compound, space group, system, theory, remark, result
non-polar orthorhombic (Pbcn) HfO2 with Gd on 6.25% of the cation sites and compensating vacancies on 1.56% of the O sites, -, "clamped to the polar phase's (001) plane at -3% biaxial strain, in its own lowest orientation, one quasi-random Hf30Gd2O63 cell", r2SCAN+rVV10, -, "unit-cell volume per cation site 35.77 Å^3; σin-plane, mean (+ tensile, − compressive) -6.7 GPa"
alpha-aluminium oxide, R-3c, "Y_Al-F_O complex, defect charge 0, electron spin 1/2, point symmetry ~C1", DD-PBE0 on HSE06 geometries, this charge is never the stable one, total spin population on the Al atoms 0.33 electrons; total spin population on the F atoms 0.12 electrons; total spin population on the O atoms 0.24 electrons; total spin population on the Y atoms 0.31 electrons
post-reaction complex of the ligand exchange RuHF4 + BH3 → RuH2F3 + BH2F in the gas phase, -, quartet spin state, ωB97X-D3(BJ), -, B–F separation for the bond created by the reaction 1.54 Å; MBO of the B–F bond that forms in the reaction 0.64
HZO (HfZrO4), Pc, "Ta_Hf-N_O complex, polar orthorhombic phase, Hf and Zr in alternate (001) planes, charge +2, at a 3-fold site of O, C1 symmetry, local vibrational mode: the only one", HSE06 at r2SCAN's lattice, "its lab check passed, but had no case like this; may lie within the host's longitudinal optical band", ν_harm 869 cm⁻¹
bare (10-10) face of GaN, -, "Cl atom (in Cl4Si2; bonded to Si; one of 2 alike) of reacted Si2Cl6 (split into Cl4Si2 (on Ga and N) and 2 × Cl (on Ga)), areal coverage of 1.01 per square nanometer", r2SCAN ΔSCF on r2SCAN+rVV10 geometries, not checked against measurements; other products may be lower, "ΔBE(Cl 2p3/2) vs. Cl bonded to Si in Si2Cl6(g) -1.44 eV; Cl 2p3/2 CLS in the initial-state approximation, relative to Cl bonded to Si in isolated Si2Cl6 molecules -0.15 eV; final-state effect on the Cl 2p3/2 core-electron binding energy shift from Cl bonded to Si in gaseous Si2Cl6 -1.29 eV"
second transition state in the aqueous oxidation of the Si-Si bond of SiH3-SiH3 (a cluster model of silicon) by H2O2, -, "6 further explicit waters, etchant at 1 mol/L, multistep oxidation; at this point: Si-O forms, Si-Si breaks, O-O breaks and 2 H transfers", B3LYP-D4/C-PCM, -, length of the Si–Si bond to the leaving group 2.467 Å; abs(ν_imag) 564 cm⁻¹
amorphous indium gallium zinc oxide with an atomic ratio of In:Ga:Zn = 4:1:1, -, "H atom (neighbours In at 1.72 Å (which has 5 O); nearest O at 2.35 and 2.82 Å) at an O vacancy with one H 3.2 Å away (charge -1; as H on metal; the missing O was bonded to 2 In, 1 Ga and 1 Zn; the metals nearest to the vacant site are Ga at 1.5 Å, In at 1.9 Å, In at 2.1 Å, Ga at 3.7 Å and In at 3.8 Å)", HSE06 on r2SCAN geometries, "such values missed their lab check, which had only other elements; a learned potential made the glass; it may ionize in a larger cell; metals trap two of the electrons, and in HSE06 such forms are almost never as stable as charge +1; includes a lasting rearrangement of the glass", ²H quadrupole coupling constant C_Q 0.066 MHz; asymmetry parameter η of the electric field gradient tensor 0.03
O vacancy near the SiO2/4H-SiC(1-100) interface, -, "d = 2.0 Å from interface 1 into a-SiO2, local coordination 2 × Si", HSE, one site in one model; one charge is only metastable; a nearby site is lower; a lower state of another sort isn't counted; this method missed its lab check, "ε(+1/0) − E_VBM, a-SiO2 1.53 eV; trap level (+1/0) below EC of a-SiO2 5.95 eV"
*CH2NH2 → *CH2NH + *H on NiAl(100) (Al-terminated), -, -, optB88-vdW//rev-vdW-DF2, the same calculation in rev-vdW-DF2 missed its lab check, reaction barrier measured from the adsorbed reactant 0.91 eV
SiO2/Si0.75Ge0.25(001) strained to Si, -, "Si dangling bond (backed by two Si and one Ge, a centre of the Pb family) with added Cl near the interface, 0.9 angstroms inside the Si0.75Ge0.25 from interface 1", r²SCAN, one site in one model; shallow levels aren't counted; a lower structure may be missing, sole stable charge state within the Si0.75Ge0.25 band gap 0.00 e
"RuCl4* → RuCl3* + Cl* over RuSi(110) in the CsCl structure type, Ru/Si-terminated, carrying 4.1 N(CH3)2/nm²", -, cell cross-section 0.97 nm^2, harmonic transition-state theory on optB88-vdW//rev-vdW-DF2, "the same calculation in rev-vdW-DF2 missed its lab check on clean surfaces' barriers; the saddle has no imaginary mode on a rigid slab; the surface itself rearranges; the layer rearranges into a higher form than its reference, and a lower one may exist; any barrier to entering the layer is left out; may be too fast, as any rise to the separated fragments isn't counted", "log10 of the reactive sticking coefficient at 300 °C, neglecting site blocking by the layer 0.0"
interstitial H near the orthorhombic Hf0.5Zr0.5O2(100)/amorphous Al2O3 interface, -, "orthorhombic Hf0.5Zr0.5O2, 0.2 Å from interface 2, O CN = 1 at q = +1, Al CN = 1 at q = -1", r²SCAN, one site in one model; its depth differs with its charge; the same calculation in HSE06 missed its lab check, "Fermi energy, from the orthorhombic Hf0.5Zr0.5O2 VBM, at which charge states +1 and -1 are equally stable 2.93 eV"